r2SCAN run on SnGe5C2 (No. 25) finished: formation energy = 0.57 eV/atom
MS0 run on Mg7In2(11-20) (No. 162), 11.0 Å thick film (remark: doubtful) finished: density of states within about 0.2 eV of the Fermi level = 0.440 states/eV per atom
LDA run on Ni4CuAl3(110) (No. 123), 10.2 Å thick film finished: density of states within about 0.2 eV of the Fermi level = 0.533 states/eV per atom
rSCAN run on Ge2Si3(001) (No. 15), H-passivated thin film, t = 15.5 Å finished: electron affinity = 3.63 eV
optB86b-vdW run on Cu2GaAlSe4 (No. 121), Sn_{Al}, site fraction 1/5 (remark: doubtful: it includes the strain energy of another functional's geometry) finished: substitution energy = 1.84 eV
r²SCAN-L run on CaSn2Br6 (No. 12), 2D sheet, thickness of 2 layers finished: theoretical band gap = 2.70 eV
PBEsol run on Hf3Zr2V3N8 (R3m), C substituting for N (site 3 of 8), 4.17% C (remark: doubtful: the cells may differ in a second way, such as a distortion that only some of them made, so their differences needn't come from the stated change) finished: density of states within about 0.4 eV of the Fermi level = 0.429 states/eV per atom, spin polarisation near the Fermi level = 15.59 %, net spin moment of the cell = 2.044 μB, largest spin moment on one atom = 0.944 μB
r²SCAN+rVV10 run on Pb2ZnO2Cl2 (No. 12), 2D sheet, 1L finished: ionization potential = 6.08 eV
r2SCAN run on Sc2TeS (R3m), neutral Te vacancy, 28-atom cell, from the pure elements finished: formation energy = 3.64 eV
r2SCAN run on TiTaNb2C3 (R3m) finished: formation energy = -0.75 eV/atom
r2SCAN run on CsNaMg2Sb2 (No. 99), neutral V_{Sb} (site 2 of 2), calculated in a cell of 24 atoms finished: theoretical widest gap near the Fermi level = 0.656 eV, theoretical gap between filled and empty levels = 0.000 eV
PET-MAD-S 1.6 (machine-learned potential) run on ZrHgS2 (No. 166) finished: lowest optical phonon at the zone centre (negative if imaginary) = 12.10 cm⁻¹
HSE06+D3 run on Zr4SnSe10 (C2/m), sheet, 1 layer finished: mean distance to the nearest neighbour = 2.664 Å, height between the outermost atoms = 3.501 Å, lattice constant a = 3.786 Å, lattice constant b = 32.92 Å
WC run on PdSi2P3 (No. 44) finished: density of states within about 0.4 eV of the Fermi level = 0.154 states/eV per atom
PBEsol run on LaYO2Te (No. 107) finished: elastic constant C13 = 43.72 GPa, elastic constant C33 = 118.6 GPa, elastic constant C44 = 18.68 GPa, Poisson's ratio (Hill average) = 0.303, longitudinal speed of sound in a polycrystal = 4.460 km/s, transverse speed of sound in a polycrystal = 2.371 km/s
r2SCAN run on Ta3Ag2 (No. 69) finished: volume = 17.5 Å³/atom